{"compound": "Al₂PtIrMg₄", "space_group": "P-6m2", "method": "r²SCAN", "formation energy [eV/atom]": -0.66}
{"compound": "AlCl₃ (aluminium trichloride)", "space_group": "R-3", "system": "sheet, 1 monolayer", "method": "HSE06+D3", "calculated band gap [eV]": 7.15}
{"compound": "fluorite-type Sn₂Pt", "system": "Be_{Pt}, 1 in every 8 substituted", "method": "EV93", "DOS within ~0.4 eV of E_F [states/eV per atom]": 0.346}
{"compound": "Ni₃₅Si", "space_group": "P-6m2", "method": "LDA", "DOS within ~0.4 eV of E_F [states/eV per atom]": 1.656, "spin polarisation near the Fermi level [%]": -55.88, "largest on-site spin moment [μB]": 0.636}
{"compound": "(010)-oriented SnAu₂In₂ surface", "space_group": "P2₁/m", "system": "4.7 Å thin film", "method": "LDA", "WF [eV]": 4.42}
{"compound": "Al₂CuPd₂Y₃Mg", "space_group": "Amm2", "system": "neutral Mg_{Al}, 36-atom supercell, elemental reference states", "method": "WC", "remark": "doubtful: it includes the strain energy of another functional's geometry", "defect formation energy [eV]": 0.62}
{"compound": "(11-20)-oriented ZnBeS₂ surface", "space_group": "Cm", "system": "5.4 Å thin film", "method": "PBEsol", "surface energy γ [J/m2]": 0.60}
{"compound": "(100)-oriented ScAsTe surface", "space_group": "P4/nmm", "system": "3.9 Å thin film", "method": "r²SCAN", "E_vac − E_VBM [eV]": 5.22}
{"compound": "AlNiLa", "space_group": "P2₁/c", "system": "Si_{Al}, 1 in every 8 substituted", "method": "MS-B86bl", "remark": "doubtful: it includes the strain energy of another functional's geometry", "substitution energy E_sub [eV]": -0.54}
{"compound": "monoclinic disilver carbonate", "system": "Ni_{C}, 1 in every 6 substituted", "method": "r2SCANh", "largest on-site spin moment [μB]": 1.962}
{"compound": "HfNbNiSi2", "space_group": "C2/m", "method": "MACE-MPA-0 (machine-learned potential)", "compression modulus [GPa]": 181}
{"compound": "Hf₂SrBa₃Se₈", "space_group": "Pm", "method": "PBEsol", "formation energy [eV/atom]": -1.69}
{"compound": "AlK₂H₅", "space_group": "P4/mmm", "system": "Si_{Al}, 1 in every 4 substituted", "method": "HSE06", "remark": "doubtful", "total magnetization of the cell [μB]": 0.250, "largest on-site spin moment [μB]": 0.023}
{"compound": "Ga₂InAlO₆", "space_group": "P3₁", "method": "r²SCAN", "threshold energy for strong absorption (10 per micrometer) [eV]": 4.290, "reflectivity R(λ = 589 nm) [%]": 7.924, "real part of the complex refractive index at 589 nm": 1.784, "extinction coefficient k at 589 nm": 0.000, "real part of the complex refractive index at 193 nm": 1.765, "extinction coefficient k at 193 nm": 0.427}
{"compound": "(110)-oriented ordered W₀.₆₂₅Mo₀.₃₇₅ surface", "space_group": "P4/mmm", "system": "8.9 Å thin film", "method": "HSE06", "remark": "doubtful: it includes the strain energy of another functional's geometry", "surface energy γ [J/m2]": 3.62}
{"compound": "Co₄MnTe₆", "space_group": "R-3", "method": "r²SCAN", "remark": "not the ground state", "net magnetization [μB per atom]": 0.67}
{"compound": "AuSn3Sb", "space_group": "P21/c", "system": "(010) surface, 8.9 Å film", "method": "HSEsol", "DOS within ~0.2 eV of E_F [states/eV per atom]": 0.339}
{"compound": "La₁₀Ge₃As₃", "space_group": "P-62m", "system": "Pb_{Ge}, 1 in every 6 substituted", "method": "r²SCAN", "substitution energy E_sub [eV]": 0.38}
{"compound": "Pd₄Ca₂Ge₃Si", "space_group": "P-4m2", "method": "BEEF-vdW", "DOS within ~0.4 eV of E_F [states/eV per atom]": 0.467}
{"compound": "Sn₂HfCa₃N₆", "space_group": "C2/m", "method": "MS0", "V/N [A^3/atom]": 13.2}
{"compound": "(110)-oriented baddeleyite-type TaNO surface", "system": "7.0 Å thin film", "method": "HSE06", "surface energy γ [J/m2]": 1.76}
{"compound": "MgAl10O16", "space_group": "R3m", "system": "neutral O vacancy (site 4 of 8), 27-atom cell, from the pure elements", "method": "HSE06", "remark": "doubtful: it includes the strain energy of another functional's geometry", "defect formation energy [eV]": 6.86}
{"compound": "RbHI2", "space_group": "I4/mcm", "method": "HSE06", "formation energy [eV/atom]": -0.89}
{"compound": "RbLaSe2", "space_group": "R-3m", "system": "(11-20) surface, 4.4 Å film", "method": "HSE06", "calculated band gap [eV]": 3.50}
{"compound": "InAgAu₂Y₃Mg₂", "space_group": "Cm", "method": "HSE06", "DOS within ~0.4 eV of E_F [states/eV per atom]": 0.549}
{"compound": "Ni₄CoO₈", "space_group": "C2/m", "method": "r²SCAN", "largest on-site spin moment [μB]": 1.486}
{"compound": "La₃Sb", "space_group": "Pm-3m", "method": "r²SCAN", "V/N [A^3/atom]": 31.3}
{"compound": "orthorhombic indium(II) sulfide", "system": "Pd_{In}, 1 in every 16 substituted", "method": "vdW-DF-cx", "remark": "doubtful", "total magnetization of the cell [μB]": 0.092, "largest on-site spin moment [μB]": 0.031}
{"compound": "Zr4GeC2As", "space_group": "P-6m2", "system": "(11-20) surface, 5.0 Å film", "method": "HSE06", "remark": "doubtful: it includes the strain energy of another functional's geometry", "surface energy γ [J/m2]": 2.08}
{"compound": "WNi2Si3", "space_group": "Pmc21", "method": "PET-OMat-S (machine-learned potential)", "compression modulus [GPa]": 181}
{"compound": "hR24-tungsten triboride", "system": "substitutional vanadium impurity at the tungsten site, 25% V substitution", "method": "PBEsol", "DOS within ~0.4 eV of E_F [states/eV per atom]": 0.113}
{"compound": "Cd3ZnTe4", "space_group": "Pmc21", "system": "(110) surface, 8.6 Å film", "method": "PET-OMAD-S (machine-learned potential)", "surface energy γ [J/m2]": 0.36}